Simulation summary

r²SCAN on HSE06 geometries run on germanium (Ge), v_{Ge}–H_{i} center, at the measured lattice, charge -2, spin 1/2, about Cs symmetry, nucleus: H with 1 Ge at 1.55 Å, part of the defect, 2.64 Å from the atom with the most spin (remark: probably depends on the cell's size; sensitive to the k-mesh) finished: isotropic hyperfine constant a of the ¹H nucleus = -0.41 MHz, axial component b of the ¹H hyperfine tensor (with A∥ = a + 2b) = -1.44 MHz, local spin population from Voronoi analysis = 0.024 electrons
hybrid DFT (HSE06) run on bixbyite yttrium oxide, Ge_{Y}–H_{i} center, charge +1, spin 1/2, on the Y site with 6 O at a mean 2.28 Å, about C1 symmetry, nucleus: H with 1 O at 0.98 Å and 2 Y at 2.58 to 2.73 Å, part of the defect, 2.11 Å from the atom with the most spin (remark: this charge is never the stable one) finished: isotropic hyperfine constant a of the ¹H nucleus = -21.7 MHz, axial component b of the ¹H hyperfine tensor (with A∥ = a + 2b) = 24.2 MHz, local spin population from Voronoi analysis = 0.160 electrons, PAW-sphere s spin population of the atom = -0.004 electrons, p-orbital spin population in the atom's PAW sphere = 0.014 electrons